DFT results

monoclinic InAuAs2 (P2/m); BEEF-vdW; formation energy per atom -0.03 eV atom⁻¹
trigonal Ti5VAl2C4 (P3m1); LDA (remark: doubtful: it includes the strain energy of another functional's geometry); formation energy per atom -0.80 eV atom⁻¹
tetragonal MgAg2GeSe4 (I-4); HSE; formation energy per atom -0.58 eV atom⁻¹
orthorhombic TiRhPdCu (Pmmm); vdW-DF3-opt1; formation energy per atom -0.58 eV atom⁻¹
monoclinic ScInSb2Se6 (Pm); r2SCAN+D3(BJ); formation energy per atom -0.80 eV atom⁻¹
orthorhombic As2S3 (Pnma); r2SCAN+D3(BJ); formation energy per atom -0.19 eV atom⁻¹; vs experiment: As2S3 (orpiment, P21/c): formation enthalpy = -96.2 kJ/mol (298.15 K)
rhombohedral SnP (R3m); rev-vdW-DF2; formation energy per atom 0.05 eV atom⁻¹
triclinic GaPSSe3 (P1); LDA (remark: doubtful: it includes the strain energy of another functional's geometry); formation energy per atom -0.29 eV atom⁻¹
monoclinic ordered Sn2Se0.5S2.5 (Pm); optPBE-vdW; formation energy per atom -0.48 eV atom⁻¹
SnZrCl6 (R-3); r²SCAN; formation energy per atom -1.73 eV atom⁻¹
orthorhombic Sc3Ir2Ag (Cmmm); r2SCAN+rVV10; formation energy per atom -0.84 eV atom⁻¹
In4AsP3 (Cm); r²SCAN; formation energy per atom -0.37 eV atom⁻¹
Pb4Sn2S3Se3 (C2/m); GGA-PBEsol; formation energy per atom -0.51 eV atom⁻¹
orthorhombic BaAu2PbTe4 (I222); GAM (remark: doubtful: it relaxed to a cell whose proportions differ from the given one's by over 8%); formation energy per atom -0.42 eV atom⁻¹
rhombohedral Mg3Ga2O6 (R3m); LDA (remark: doubtful: it includes the strain energy of another functional's geometry); formation energy per atom -2.43 eV atom⁻¹
cubic LiMgPtP (F-43m); PET-MAD-S 1.6 (machine-learned potential); formation energy per atom -0.63 eV atom⁻¹
AlB2-type CrB2 (P6/mmm); GGA-PBEsol; formation energy per atom -0.37 eV atom⁻¹; vs experiment: formation enthalpy = -0.434 eV/atom (298 K)
Nb2SnS6 (P-3m1); mBEEF (remark: doubtful: it includes the strain energy of another functional's geometry); formation energy per atom -0.78 eV atom⁻¹
BaSnF6 (Cmme); SevenNet-l3i5+D3(BJ) (machine-learned potential); formation energy per atom -3.11 eV atom⁻¹
monoclinic Cd3Zn3Se2Te4 (Cm); r²SCAN; formation energy per atom -0.60 eV atom⁻¹
orthorhombic Hf2SnSiO8 (Cmm2); MACE-MPA-0 (machine-learned potential); formation energy per atom -2.91 eV atom⁻¹
orthorhombic ZnSnN2 (Pna21); r²SCAN; formation energy per atom -0.09 eV atom⁻¹
Cd3SeTe2 (Immm); LDA (remark: doubtful: it includes the strain energy of another functional's geometry); formation energy per atom -0.28 eV atom⁻¹
monoclinic Pb2Ge3C (Cm); GGA-PBEsol; formation energy per atom 0.59 eV atom⁻¹